First-principles data

[r²SCAN] CsPdSn₄ (space group #140): modulus of rigidity = 9 GPa, E = 24 GPa
[r²SCAN] Mo₉H₁₁ (space group #166): modulus of rigidity = 146 GPa, E = 368 GPa
[PBE] NaO (space group P-62m): modulus of rigidity = 29.2 GPa, E = 73 GPa
[r²SCAN] fergusonite LaNbO₄ (space group #15): modulus of rigidity = 39 GPa, E = 103 GPa
[r²SCAN] EuZn₂As₂ (space group #164): modulus of rigidity = 37.8 GPa, E = 95 GPa
[r²SCAN] MgAuIn (space group #216): modulus of rigidity = 23 GPa, E = 62 GPa
[r2SCAN+rVV10] VO(OH)₂ (space group #15): modulus of rigidity = 48 GPa, E = 119 GPa
[r²SCAN] VFeBC (space group Cmcm): modulus of rigidity = 193 GPa, E = 472 GPa
[r²SCAN] LiCo(CO₃)₂ (space group #163): modulus of rigidity = 54 GPa, E = 135 GPa
[r²SCAN] VRh₃Ge₂ (space group #11): modulus of rigidity = 65 GPa, E = 175 GPa
[r²SCAN] NiAs-type VP: modulus of rigidity = 111 GPa, E = 255 GPa
[r²SCAN] B1 MgS: modulus of rigidity = 57.5 GPa, E = 139 GPa
[r²SCAN] FeRhPtCu (space group #99): modulus of rigidity = 62 GPa, E = 169 GPa
[r²SCAN] NiPdSi (space group #62), no spin: modulus of rigidity = 65 GPa, E = 177 GPa
[r2SCAN+rVV10] Lu2MgSe4 (space group Fd-3m): modulus of rigidity = 22 GPa, E = 60 GPa
[r²SCAN] CaCoGaSi (space group #63): modulus of rigidity = 61 GPa, E = 149 GPa
[PBE] FeB-type HfB: modulus of rigidity = 161.8 GPa, E = 380 GPa
[r2SCAN+rVV10] AgBiTe₂ (space group #11): modulus of rigidity = 14.7 GPa, E = 37 GPa
[r²SCAN] Mn₂NiCuAs₂ (space group #115): modulus of rigidity = 42 GPa, E = 112 GPa
[PBE] Na₄SiS₄ (space group #215): modulus of rigidity = 12 GPa, E = 31 GPa
[PBE] TbReSi₂ (space group #63): modulus of rigidity = 53.8 GPa, E = 142 GPa
[r²SCAN] CaRuAl₂ (space group #63): modulus of rigidity = 30 GPa, E = 76 GPa
[r2SCAN+rVV10] Ba₃HgSn₂ (space group #31): modulus of rigidity = 13 GPa, E = 33 GPa
[r²SCAN] tetragonal NaTaO₃ (space group #127): modulus of rigidity = 121 GPa, E = 288 GPa